[r2SCAN+U] MoCoF6 in R-3, (01-12) surface, terminated by a half-occupied layer of F, with 2 F and CoMo beneath, from the bulk band edges: E_vac − E_CBM = 5.98 eV
[r²SCAN] Zr7Sr2O16 in R-3, (0001) surface, terminated by 3 O, with 3 Zr beneath, from the bulk band edges: E_vac − E_CBM = 2.24 eV
[r²SCAN] wolframite-type indium niobate, (010) surface, terminated by 2 O, with In beneath, from the bulk band edges: E_vac − E_CBM = 3.43 eV
[r²SCAN] Cu5CsSe3 in Pmma, (001) surface, Cs-terminated, with 2 Se beneath, from the bulk band edges: E_vac − E_CBM = 1.75 eV
[HSE06] stannite-type copper manganese tin selenide, (103) surface, Cu-terminated, with Se and Sn beneath, from the bulk band edges: E_vac − E_CBM = 4.70 eV
[r²SCAN] NH4BPO4F in P213, (110) surface, H-terminated, with H, a half-occupied layer of N2O2, 3 H and NH2BPO2F beneath, from the bulk band edges: E_vac − E_CBM = 1.30 eV
[r2SCAN+rVV10] Zn2Sn2Sb3P in C2, (100) surface, ending in half a plane of Sb over ZnSn, from the bulk band edges: E_vac − E_CBM = 4.38 eV
[r²SCAN] MgAg2SiSe3S in Cm, (001) surface, terminated by a half-occupied layer of Ag, with Se beneath, from the bulk band edges: E_vac − E_CBM = 3.74 eV